First-principles data

EuBi$_3$ (space group P4/mmm, tetragonal); r2SCAN meta-GGA; average volume per atom 31.2 A^3/atom
GeSiO4 (space group Cmmm); HSE06 hybrid DFT; theoretical E$_g$^dir 5.122 eV
cadmium(II) chloride (space group R-3m, rhombohedral); PBE+D3(BJ); unit-cell parameter a 3.858 Å; cell length c 17.46 Å; ρ 4.057 g/cm3; mean nearest-neighbor separation 2.655 Å; d$_{min}$(Cl–first shell) 2.655 Å; maximum first-shell Cl–neighbour separation r$_{max}$ 2.655 Å; vs lab value: a = 3.85, c = 17.46 Å (CdCl2 type), density 4.08 g/cm³
TiTaSiGe (space group Pmmm, orthorhombic), -4.5% equibiaxial strain in (001); GGA-PBEsol; unit-cell parameter a 3.411 Å; cell length b 4.399 Å; cell length c 7.934 Å; ρ 9.194 g/cm3; mean nearest-neighbor separation 2.596 Å; d$_{min}$(Si–first shell) 2.584 Å
Ti2ZrMoC4 (space group C2/m), -1% biaxial strain in the (001) plane; GGA-PBEsol; average DOS within approximately ±0.2 eV of the Fermi level 0.343 states/eV per atom
ordered Hf$_{0.5}$Zr$_{0.5}$Br$_{1.5}$Cl$_{1.5}$ (space group P31m, trigonal), 2 GPa; PBE+D3(BJ); unit-cell parameter a 6.300 Å; cell length c 5.999 Å; ρ 4.959 g/cm3; mean nearest-neighbor separation 2.563 Å; d$_{min}$(Hf–first shell) 2.506 Å; maximum first-shell Hf–neighbour separation r$_{max}$ 3.042 Å
zirconium(IV) sulfide, 2D sheet; r2SCAN meta-GGA; ionisation energy 6.81 eV
CoAg$_3$ (space group Pmm2, orthorhombic), uniaxial ε_[100] = +3%, ε$_⊥$ = 0; GGA-PBEsol (remark: doubtful); avg. Fermi velocity v$_F$ 2.426 10⁵ m/s
As$_3$In$_2$GaSe$_6$Te$_3$, 2D sheet, in the unit cell of Sb$_3$In$_2$GaSe$_6$Te$_3$; GGA-PBEsol (remark: doubtful); electron affinity 4.39 eV
CsAgCoF$_4$ (space group P2$_1$/c, monoclinic); PBE+U; average volume per atom 22.3 A^3/atom
Pt$_2$Si$_3$ (space group P6$_3$/mmc, hexagonal), uniaxial ε_[1-100] = +2%, ε$_⊥$ = 0; PET-OMat-S (machine-learned potential); E$_{strain}$ 4.126 meV atom⁻¹; tension-positive uniaxial stress 3.938 GPa
ilmenite TiFeO$_3$, shear strain of +4.5% between the [1-100] and [0001] directions; GGA-PBE; magnetization M 0.80 μB/atom